Computed values

Task: estimate the DFT-r2SCAN result for CoIrCuGe (cobalt iridium copper germanide) [F-43m].
Answer: imaginary part of the dielectric constant due to interband transitions at 0.5 eV 38, imaginary part of the dielectric constant due to interband transitions at 0.75 eV 61, imaginary part of the dielectric constant due to interband transitions at 1 eV 60, imaginary part of the dielectric constant due to interband transitions at 1.25 eV 33, imaginary part of the dielectric constant due to interband transitions at 1.5 eV 22 and imaginary part of the dielectric constant due to interband transitions at 2 eV 15